Simulation summary

PW6B95-D3(BJ)//ωB97X-D3(BJ) run on oxidative addition Co(CO)₂(NO)(g) + Si₂H₆(g) → Co(SiH₃)₂(CO)₂(NO)(g) (remark: the same calculation in ωB97M-V missed its lab check on activation energies; spin-contaminated) finished: singlet TS enthalpy at 298 K with respect to the isolated reactants (step 1 of 2) = -9.5 kJ/mol
CCSD(T)//ωB97X-D3(BJ) run on addition reaction MoO₂F₂ + HCHO → Mo(HCOO)(OH)F₂ in the gas phase (remark: not checked against measurements; its basis overbinds saddles with such heavy atoms, so the barrier is probably too low) finished: enthalpy change from the isolated reactants to the transition state of step 2 of 2 on the S = 1 surface at 298 K = 293.2 kJ/mol